Calculated properties

In₂Al₃As₄Sb in #8, neutral Al_As center (site 3 of 4), cell size N_atoms = 30 by GGA-PBE => mean outward shift of the defect site's first shell of neighbours 0.019 Å, largest shift of a host atom 0.235 Å